Computed values

Task: estimate the rev-vdW-DF2 result for H2O* + F* -> HF* + OH* on Mo (321) (remark: not checked against measurements).
Answer: reaction energy with each species adsorbed separately 0.41 eV

Task: estimate the RPBE//rev-vdW-DF2 result for the elementary step Si(CH3)(OH)* + * → SiCH3* + OH* on Ru(0001) (remark: not checked against measurements).
Answer: reaction energy with each species adsorbed separately 0.29 eV